{"compound": "La4SnSbTe2", "space_group": "P2/m", "system": "at the lattice parameters of La4SnAsTe2", "method": "r2SCAN", "bulk modulus [GPa]": 63}
{"compound": "C8H8N2O2", "space_group": "C2/c", "system": "under an applied pressure of 4.5 GPa", "method": "OFR2", "remark": "doubtful", "reciprocal of the direction-averaged inverse hole effective mass [m₀]": 2.296}
{"compound": "Sc2TaNbO8", "space_group": "Pnc2", "method": "HSE06", "theoretical direct band gap [eV]": 4.613}
{"compound": "ScAuLiAl", "space_group": "F-43m", "method": "r2SCAN", "density [g/cm3]": 6.981, "avg. NN distance rNN [Å]": 2.772, "cell length a [Å]": 6.403, "mean bond length between the Au site and its 8 nearest neighbours [Å]": 2.772}